Al2AsP [P-4m2], 2 + 2 superlattice | PET-OMat-S+D3(BJ) (machine-learned potential) | average κL at room temperature 40.56 W m⁻¹ K⁻¹ | in-plane (⊥ c) lattice thermal conductivity at room temperature 45.84 W m⁻¹ K⁻¹ | c-axis lattice thermal conductivity at room temperature 30.01 W m⁻¹ K⁻¹ | lattice thermal conductivity (κxx + κyy + κzz)/3 at room temperature with one isotope per element 40.56 W m⁻¹ K⁻¹
calcite-type CCdO3 | GGA-PBEsol (remark: doubtful) | average κL at room temperature 4.323 W m⁻¹ K⁻¹ | lattice thermal conductivity (κxx + κyy + κzz)/3 at room temperature with one isotope per element 4.362 W m⁻¹ K⁻¹